Compound, Space group, Theory, Result
orthorhombic BaBi3, "Cmcm, No. 63", r2SCAN+rVV10, mean Bader charge (Ba) 1.19 e; mean Bader charge (Bi) -0.40 e
tetragonal Cu2InMg2, "P4/mbm, No. 127", r2SCAN, mean Bader charge (Mg) 1.56 e; mean Bader charge (Cu) -1.27 e; mean Bader charge (In) -0.58 e
Li2Sr4Al2Ta2ON8, P21/c, r2SCAN, mean Bader charge (Li) 0.87 e; mean Bader charge (Sr) 1.52 e; mean Bader charge (Al) 2.48 e; mean Bader charge (Ta) 2.39 e; mean Bader charge (O) -1.61 e; mean Bader charge (N) -1.99 e
orthorhombic Ga2Mg3Zn2, "Immm, No. 71", r2SCAN, mean Bader charge (Mg) 1.54 e; mean Bader charge (Zn) -0.75 e; mean Bader charge (Ga) -1.56 e